Simulation summary

Formula & Space group & Functional & net magnetization [μB per atom] \\
\hline
ZrMnPt$_{2}$ & P4/mmm, no. 123 & GGA-PBEsol & 0.72 \\
La$_{4}$TiPS$_{2}$ & P2/m, no. 10 & r²SCAN & 0.44 \\